compound & symmetry & case & theory & atomic volume [A^3/atom] \\
\hline
Ag2NiPtO4 & Pc & - & PBE+U & 13.6 \\
monoclinic intermetallic CoPt2Ni & Cm, monoclinic & uniaxial [100] strain of -0.5% & EAM (force field) & 12.7 \\
cubic intermetallic CoCu & Pm-3m, cubic & - & WC & 11.0 \\
tetragonal PbSnSeTe & P4/mmm, tetragonal & - & GGA-PBEsol & 30.1 \\